Computed values

gaseous HfF4(AsH3) (name: (arsine)tetrafluorohafnium) was studied in binary-encounter-Bethe (BEB) theory on Hartree-Fock orbitals with an ωB97M-V threshold (remark: not checked against measurements; Hartree-Fock's electronic state may differ from DFT's), where its total ionization cross section at an incident electron energy of 100 eV equals 11.0 Å², its total ionization cross section at an incident electron energy of 200 eV equals 9.61 Å², its total ionization cross section at an incident electron energy of 500 eV equals 6.14 Å² and its total ionization cross section at an incident electron energy of 1000 eV equals 3.86 Å².

gaseous SbCl2(NCO) (name: dichloro(isocyanato)antimony) was studied in binary-encounter-Bethe (BEB) theory on Hartree-Fock orbitals with an ωB97M-V threshold (remark: not checked against measurements), where its total ionization cross section at an incident electron energy of 100 eV equals 13.1 Å², its total ionization cross section at an incident electron energy of 200 eV equals 10.4 Å², its total ionization cross section at an incident electron energy of 500 eV equals 6.12 Å² and its total ionization cross section at an incident electron energy of 1000 eV equals 3.71 Å².

gaseous NbF5(PH3) (name: pentafluoro(phosphine)niobium) was studied in binary-encounter-Bethe (BEB) theory on Hartree-Fock orbitals with an ωB97M-V threshold (remark: not checked against measurements; Hartree-Fock's electronic state may differ from DFT's), where its total ionization cross section at an incident electron energy of 100 eV equals 11.5 Å², its total ionization cross section at an incident electron energy of 200 eV equals 10.4 Å², its total ionization cross section at an incident electron energy of 500 eV equals 6.74 Å² and its total ionization cross section at an incident electron energy of 1000 eV equals 4.27 Å².

gaseous VOBr2 (name: dibromooxovanadium) was studied in binary-encounter-Bethe (BEB) theory on Hartree-Fock orbitals with an ωB97M-V threshold (remark: not checked against measurements; its ionization threshold is unsure; Hartree-Fock's electronic state may differ from DFT's), where its total ionization cross section at an incident electron energy of 100 eV equals 11.1 Å², its total ionization cross section at an incident electron energy of 200 eV equals 8.81 Å², its total ionization cross section at an incident electron energy of 500 eV equals 5.20 Å² and its total ionization cross section at an incident electron energy of 1000 eV equals 3.17 Å².

Within binary-encounter-Bethe (BEB) theory on Hartree-Fock orbitals with an ωB97M-V threshold, gaseous BH2Et (name: ethylborane) (remark: not checked against measurements) is found to have a total ionization cross section at an incident electron energy of 100 eV of 7.96 Å², a total ionization cross section at an incident electron energy of 200 eV of 6.22 Å², a total ionization cross section at an incident electron energy of 500 eV of 3.60 Å² and a total ionization cross section at an incident electron energy of 1000 eV of 2.17 Å².

gaseous HfCl3(OCH2CF3) (name: trichloro(2,2,2-trifluoroethoxo)hafnium) was studied in binary-encounter-Bethe (BEB) theory on Hartree-Fock orbitals with an ωB97M-V threshold (remark: not checked against measurements; Hartree-Fock's electronic state may differ from DFT's), where its total ionization cross section at an incident electron energy of 100 eV equals 18.9 Å², its total ionization cross section at an incident electron energy of 200 eV equals 15.9 Å², its total ionization cross section at an incident electron energy of 500 eV equals 9.81 Å² and its total ionization cross section at an incident electron energy of 1000 eV equals 6.07 Å².

gaseous AlH2(OSiMe3) (name: dihydrido(trimethylsiloxo)aluminium) was studied in binary-encounter-Bethe (BEB) theory on Hartree-Fock orbitals with an ωB97M-V threshold (remark: not checked against measurements), where its total ionization cross section at an incident electron energy of 100 eV equals 15.9 Å², its total ionization cross section at an incident electron energy of 200 eV equals 12.5 Å², its total ionization cross section at an incident electron energy of 500 eV equals 7.24 Å² and its total ionization cross section at an incident electron energy of 1000 eV equals 4.36 Å².

Within binary-encounter-Bethe (BEB) theory on Hartree-Fock orbitals with an ωB97M-V threshold, gaseous ZnCl2(PH3) (name: dichloro(phosphine)zinc) (remark: not checked against measurements) is found to have a total ionization cross section at an incident electron energy of 100 eV of 12.9 Å², a total ionization cross section at an incident electron energy of 200 eV of 10.2 Å², a total ionization cross section at an incident electron energy of 500 eV of 6.14 Å² and a total ionization cross section at an incident electron energy of 1000 eV of 3.79 Å².